Relaxed structures from a DFT study of one impact of a neutral 35 eV Ar atom on bare amorphous Al2O3; incident along the normal, aimed at a point 0.1 Å from the highest Al atom, on a line that passes 0.10 Å from Al 0.5 Å below the top and 1.69 Å from O at the top

They can include metastable forms, forms that only their symmetry keeps from distorting, and reference structures, such as a clean host or a free molecule. Many lattices were held, and may come from another functional. Learned potentials proposed many of the starting structures, and made any amorphous part.

A slab after an impact (72 Al, 12 H and 114 O atoms), relaxed in r2SCAN with the first 60 atoms held:
198
Lattice="10.2898 10.699 0 -10.437 10.699 0 0 0 24.1" pbc="T T F"
H 0.559 4.656 2
H 0.485 15.355 2
H -0.83 11.412 2.199
H 9.533 11.412 2.199
H -4.731 10.403 2.731
H 5.632 10.403 2.731
O 0.467 5.129 2.829
O -0.616 10.666 2.761
O 9.748 10.666 2.761
O 0.393 15.828 2.829
H -1.147 6.821 3.071
H -1.221 17.52 3.071
O -5.282 10.394 3.52
O 5.081 10.394 3.52
H -4.587 14.024 3.611
H 5.776 14.024 3.611
O -1.696 6.339 3.703
H -9.363 10.731 3.696
H 1 10.731 3.696
O -1.77 17.038 3.703
O -0.469 2.857 3.856
O -3.055 9.059 3.923
O 7.309 9.059 3.923
O -0.542 13.556 3.856
O -3.043 11.811 4.008
O 7.321 11.811 4.008
O -5.227 13.43 4.013
O 5.137 13.43 4.013
O 2.407 3.369 4.13
Al -0.915 4.684 4.081
Al 1.776 5.05 4.104
O 2.843 6.349 4.106
Al -1.723 10.293 4.097
Al 8.641 10.293 4.097
O 2.334 14.068 4.13
Al -0.988 15.383 4.081
Al 1.702 15.749 4.104
O 2.77 17.048 4.106
O -8.729 11.228 4.281
O 1.634 11.228 4.281
Al 1.059 2.227 4.485
Al 0.985 12.926 4.485
O -2.481 4.029 4.639
Al -4.743 11.76 4.626
Al 5.621 11.76 4.626
O -2.555 14.728 4.639
O -0.754 8.793 4.656
O -0.828 19.492 4.656
Al -1.891 2.212 4.85
Al -4.665 9.097 4.78
Al 5.698 9.097 4.78
Al -1.964 12.911 4.85
Al -2.292 7.673 4.858
Al -2.366 18.371 4.858
O -6.587 9.044 5.201
O 3.776 9.044 5.201
O 0.419 4.942 5.326
Al -6.573 13.875 5.336
Al 3.79 13.875 5.336
O 0.345 15.641 5.326
Al 3.077 7.448 5.357
Al 2.929 10.647 5.444
O -1.077 11.378 5.441
O 9.309 11.418 5.429
Al 3.061 18.091 5.428
Al -7.448 10.633 5.527
O -6.415 12.065 5.508
O 3.958 12.056 5.478
O -4.016 7.586 5.588
O 6.306 7.558 5.571
O -4.424 10.436 6.002
O 5.939 10.425 5.983
Al -3.537 14.875 6.129
O 0.831 2.305 6.23
Al -3.465 4.192 6.154
Al -0.081 8.248 6.2
O 0.717 12.995 6.234
O 5.077 14.845 6.205
O -5.298 14.906 6.208
Al -0.137 18.972 6.164
O 1.523 18.338 6.324
O -1.335 7.049 6.38
O 1.587 7.598 6.382
O -1.444 17.804 6.355
O -2.838 13.264 6.536
O 2.771 4.026 6.615
O 7.571 13.297 6.58
O 2.676 14.724 6.624
Al 0.996 3.996 6.717
O -6.274 6.628 6.66
Al 0.2 0.612 6.789
O 3.994 6.825 6.758
Al 0.101 11.227 6.773
Al 0.895 14.69 6.776
O 1.929 10.644 6.885
O -8.437 10.666 7.005
O -3.168 16.253 7.128
O -3.122 5.564 7.195
Al 5.87 6.85 7.213
Al -4.525 6.888 7.226
O -0.491 20.307 7.246
O -0.321 9.513 7.382
Al 3.946 15.62 7.626
Al 4.049 4.74 7.692
Al -4.531 10.128 7.731
Al 5.862 10.121 7.697
Al 2.563 7.167 7.832
Al -1.466 16.743 7.787
O -0.143 4.639 7.883
Al -1.486 6.041 7.897
Al -2.394 12.546 8.04
O -0.296 15.291 8.003
Al 1.781 17.87 8.048
Al 8.005 12.542 8.067
O -0.59 1.395 8.232
O -4.085 8.428 8.214
O 6.208 8.396 8.208
O -0.71 12.073 8.177
O 7.216 11.01 8.423
O -3.276 11.118 8.54
O 0.024 18.016 8.465
O 2.53 5.597 8.611
O 5.155 5.896 8.627
O -5.212 5.971 8.647
Al 2.52 10.456 8.588
O -6.03 10.557 8.624
O 4.399 10.582 8.611
O 2.359 16.308 8.621
O -5.898 14.037 8.748
O 2.593 8.581 8.823
Al -7.915 10.361 8.77
O 4.522 14.178 8.773
O -0.511 7.248 8.939
Al -0.386 19.682 8.888
O -7.846 8.494 8.983
Al -0.196 9.023 9.149
O 2.271 12.299 9.06
O -8.243 12.145 9.437
Al 0.542 12.167 9.447
O 0.852 10.439 9.488
O -2.893 13.513 9.462
O -1.926 16.537 9.499
Al -0.284 4.483 9.635
O -1.881 5.215 9.594
O -9.645 10.21 9.584
O 7.431 13.286 9.608
Al 0.372 1.236 9.774
O 8.521 9.008 9.773
Al 3.392 13.348 9.848
Al -3.425 8.38 9.902
Al 6.861 8.38 9.877
O -1.831 9.23 9.886
Al -7.013 13.259 9.943
Al -4.565 13.899 9.943
Al -0.589 15.325 9.899
Al 5.811 13.911 9.996
Al 7.857 10.635 10.08
Al -2.682 10.716 10.243
O -0.134 13.567 10.228
O -0.053 2.909 10.296
Al 2.379 5.4 10.386
Al 5.062 6.048 10.372
Al -5.242 6.082 10.366
Al -5.657 10.706 10.409
Al 4.743 10.732 10.413
Al 2.283 16.076 10.396
Al 2.587 8.406 10.637
O 6.324 9.95 10.637
O -5.498 12.471 10.64
O 4.818 12.488 10.628
O 0.695 5.499 10.663
O -4.156 9.852 10.662
O -3.866 7.025 10.811
Al -0.3 6.96 10.82
Al -7.702 8.339 10.808
O 0.588 16.301 10.805
O 3.041 3.932 10.875
O 3.453 6.768 10.856
O 6.374 7.085 10.851
O 0.863 8.251 10.856
O 9.019 11.581 10.924
O 2.736 14.524 10.866
O -4.393 15.359 10.912
O 3.428 17.385 10.896
Al -1.659 2.619 11.048
O -4.421 4.641 10.981
O 3.442 9.834 11.049
O -7.009 9.898 11.041
Al -1.755 13.353 10.95
Al -2.756 16.448 11.135
Al -2.675 5.436 11.279
O -1.971 11.744 11.37
O -1.766 14.976 11.443
O 1.098 18.817 11.646
Al -0.12 17.671 11.662
O -1.572 6.661 11.875
O -2.154 3.882 12.019
O -1.733 17.551 12.077
